Computed values

* Si–N bond cleavage in Si(OSiH₃)₃-NHSiH₃ (silicon oxynitride cluster model) by H2O in aqueous solution, competing associative path, not the lowest found, 3 extra explicit waters, pure water: LC-ωPBE-D3(BJ)/SMD//B3LYP-D4 (remark: this method missed its lab check; ωB97M-V's Si-N barriers are far below those from measured etch rates) Gibbs energy barrier at 25 °C (largest rise from the reactants or any minimum reached first) 83.4 kJ/mol